Computed values

| formula | symmetry | case | theory | result |
|---|---|---|---|---|
| LiScI4 | C2/m | 2D sheet, 4L | HSE06+D3 | mean NN distance 2.874 Å; distance between the outermost atomic planes 23.97 Å; avg. interlayer spacing 6.850 Å |
| CoO2 | R-3m | sheet, 1 layer | DFT-r2SCAN | work function 8.01 eV |
| GaAl2PAs2 | Immm | (001) surface, 22.7 Å film | PET-OMAD-S (machine-learned potential) | γ_surf 0.79 J/m^2 |
| Ru4NiGe5 | C2/m | - | PET-OMat-S (machine-learned potential) | formation energy per atom -0.14 eV/atom |